PET-OMat-S (machine-learned potential) run on NbSiSb (space group P4/nmm), point defect Bi_Sb, site fraction 1/8 finished: substitutional energy = 0.81 eV
HSE06 run on Mg2Pd8Zn (space group Cmmm), point defect Cd_Mg, site fraction 1/6 finished: substitutional energy = 0.83 eV
vdW-DF2 run on VMo2CrN4 (space group P3m1), point defect Ta_V, site fraction 1/4 (remark: doubtful: it includes the strain energy of another functional's geometry) finished: substitutional energy = 0.05 eV
LDA run on CuAuO2 (space group I4122), Sn substituting for Au, 1 in 8 (remark: doubtful: it includes the strain energy of another functional's geometry) finished: substitutional energy = -2.26 eV
r²SCAN+D3(BJ) run on Ru2Cl5Br (space group Amm2), point defect Se_Cl (site 1 of 3), site fraction 1/20 finished: substitutional energy = 0.97 eV
PBEsol run on MnFe2Al (space group I4/mmm), point defect Ga_Al, site fraction 1/8 finished: substitutional energy = 0.36 eV
MACE-MPA-0 (machine-learned potential) run on Zn3Se2Te (space group I-4m2), S substituting for Se, 1 in 10 finished: substitutional energy = -0.05 eV
HSE06 run on Ca2AlGeAs (space group P-1), point defect Pb_As, site fraction 1/6 finished: substitutional energy = 2.59 eV
HSE06 run on Si2GeSn (space group P3m1), point defect Sb_Sn (next to 3 Ge and 1 Si), site fraction 1/12 (remark: doubtful: it includes the strain energy of another functional's geometry) finished: substitutional energy = 0.61 eV
HSE06 run on ε-FeSi-type nickel monosilicide, point defect Pd_Si, site fraction 1/16 finished: substitutional energy = -1.96 eV
r2SCAN run on Ti6Ir7Al16 (space group Fm-3m), point defect Mn_Ir (site 1 of 2), site fraction 1/7 finished: substitutional energy = 2.72 eV
LDA run on Ba2Pd4SnSb3 (space group C222), Pt substituting for Pd (site 2 of 3), 1 in 12 (remark: doubtful: it includes the strain energy of another functional's geometry) finished: substitutional energy = 0.06 eV
LDA run on HgSnBi2 (space group Fm-3m), point defect Al_Sn, site fraction 1/8 (remark: doubtful) finished: substitutional energy = -0.12 eV
r²SCAN+SOC run on Ti4TaV3C4 (space group R3m), point defect Zr_Ti (site 2 of 2), site fraction 1/8 finished: substitutional energy = 0.36 eV
PBEsol run on BeHgS2 (space group I-42d), Zn substituting for Be, 1 in 8 finished: substitutional energy = 0.61 eV
rev-vdW-DF2 run on PtSTe (space group Pm), point defect Bi_Te (site 1 of 4), site fraction 1/8 (remark: doubtful: it includes the strain energy of another functional's geometry) finished: substitutional energy = 0.14 eV